Calculated properties

HSE06 gives Hg3HfSe2Br6 (P21/c) (+3.38% shear strain between [100] and [010]) an average nearest-neighbor distance ⟨d$_{NN}$⟩ of 2.572 Å, a d$_{min}$(Se–first shell) of 2.526 Å and a maximum distance from Se to its first-shell neighbors of 2.554 Å.
r²SCAN gives tetragonal ordered W$_{1.5}$Mo$_{1.5}$Ni (P4mm) (+3% shear strain between [001] and [110]) an average nearest-neighbor distance ⟨d$_{NN}$⟩ of 2.690 Å, a d$_{min}$(Ni–first shell) of 2.687 Å and a maximum distance from Ni to its first-shell neighbors of 2.776 Å.
r²SCAN gives trigonal Pb$_5$Sn$_6$Si$_5$ (P3m1) (on the lattice of Sn6Ge5Si5) an average nearest-neighbor distance ⟨d$_{NN}$⟩ of 2.520 Å and an average distance from the Pb site to its 4 nearest neighbors of 2.657 Å.
PBEsol predicts that monoclinic Rh$_3$Ag$_2$Co$_2$ (Cm) (on the lattice of Co2Ag2Cu3) has an average nearest-neighbor distance ⟨d$_{NN}$⟩ of 2.499 Å and an average distance from the Rh site to its 12 nearest neighbors of 2.634 Å.